First-principles data

Within revPBE+D3(BJ), orthorhombic Sr3MgHF7 (space group Amm2) is found to have a harmonic average of the effective mass of holes over crystal directions of 2.784 mₑ.

trigonal MgCdZnO3 (space group P3m1) (+1.5% uniaxial deformation along [1-100]) was studied in GGA-PBE (remark: doubtful), where its harmonic average of the effective mass of holes over crystal directions equals 1.122 mₑ.

Within r2SCAN meta-GGA, Si2GeN4 (space group P21/m) (+3.6% shear strain between [100] and [010]) is found to have a harmonic average of the effective mass of holes over crystal directions of 1.115 mₑ, a strain-induced change in total energy of 3.933 meV atom⁻¹ and a tangential stress of 3.131 GPa.

Within GGA-PBE, tetragonal BaCu2O2 (space group I41/amd) (-3% biaxial strain parallel to (100)) is found to have a harmonic average of the effective mass of holes over crystal directions of 0.847 mₑ and a strain-induced change in total energy of 15.35 meV atom⁻¹.